{"compound": "rhombohedral thallium lead molybdenum oxide (Tl₂PbMo₂O₈)", "space_group": "R3̄m", "method": "r²SCAN+rVV10", "electron density-of-states effective mass [m_e]": 5.56, "hole density-of-states effective mass [m_e]": 5.01, "minimum interband spacing to the next-higher band over near-edge electron states [eV]": 0.00, "smallest principal value of the conduction-band effective mass tensor [m_e]": 1.35, "electron effective mass in the heaviest direction [m_e]": 38.58, "energy separation between the CBM and the opposite-spin conduction band edge [eV]": 0.00}